Task: estimate the SevenNet-0 (machine-learned potential) result for copper vanadium silicide (CuV2Si2) [P4/mbm].
Answer: lowest ω_opt(Γ) (< 0 if imaginary) 118.3 cm^-1

Q: What does HSEsol give for the Sr-Sc-Ir-Ga compound SrScIr2Ga2 [P-3m1]?
A: The lowest ω_opt(Γ) (< 0 if imaginary) is 89.25 cm^-1.